## spinel Sn3N4, n-type conduction
r2SCAN + spin-orbit coupling results
remark: The undoped crystal's own electrons and holes change the coefficient by 10 μV/K or more up to 10¹⁸ per cm³ at 900 K, and the second set's often at heavier doping and lower temperature too. Those values hang on the gap, and on giving electrons and holes the same relaxation time. r2SCAN usually makes a gap too narrow. HSE06 gives these bands a gap of 1.64 eV
peak thermoelectric power factor per relaxation time at room temperature: 1.4 ×10¹⁰ W/(m K² s)
peak thermoelectric power factor per relaxation time at 600 K: 3.8 ×10¹⁰ W/(m K² s)
peak thermoelectric power factor per relaxation time at 900 K: 6.8 ×10¹⁰ W/(m K² s)